- monoclinic zirconia, complex of zirconium-site silicon and oxygen-site nitrogen, charge +2, spin 1/2, on the O site with 3 Zr at a mean 2.09 Å, about C1 symmetry, nucleus: Zr with 7 O at 2.04 to 2.33 Å, 4.4 Å from the atom with the most spin: r2SCAN on HSE06 geometries (remark: the isotropic part lacks core polarization; in a test radical the isotropic part was over 25% off the all-electron value) ⁹¹Zr anisotropic hyperfine coupling constant b (A∥ = a + 2b) -0.77 MHz